- F solute at the Σ9(114)[1$\bar{1}$0] STGB in fcc Cu, substituting for Cu 0.6 Å from the boundary plane, one solute atom per 1.08 nm²: r2SCAN (remark: this method missed its lab check) segregation energy relative to a substitutional site in bulk Cu (negative = favorable segregation) -0.48 eV